| formula | system | theory | remark | result |
|---|---|---|---|---|
| clean Ru(0001) single-crystal surface | ordered monolayer of the thiol C8H18S (R-SH → RS* + ½ H2, R = octyl), molecules packed at 3.97 per nm², 1 to a cell | rev-vdW-DF2 | this kind of calculation missed its lab check; such changes were mostly too negative | ΔΦ -2.16 eV |
| single gas-phase pair of neutral Kr and Bi atoms | lowest electronic state found, relative to the separated-atom limit | scalar-relativistic ωB97M-V | not checked against measurements; lacks spin-orbit coupling, which matters here | pair potential V(r) at r = 3 Å 0.534 eV; pair potential V(r) at r = 3.25 Å 0.231 eV; pair potential V(r) at r = 3.5 Å 0.089 eV; pair potential V(r) at r = 3.75 Å 0.027 eV |